compound; case; theory; remark; vacancy-mediated migration barrier into an adjacent Nb vacancy [eV]; vacancy-hop activation energy relative to Nb self-diffusion (migration barrier difference minus binding energy) [eV]
substitutional Ru on the Nb site in amorphous NbN; sample mean, one value per site; PBEsol on r2SCAN geometries; "not checked against measurements; a learned potential made the glass; the electronic state varies in some hops; sites were chosen for an easy hop of the host's atom"; 1.22; -0.26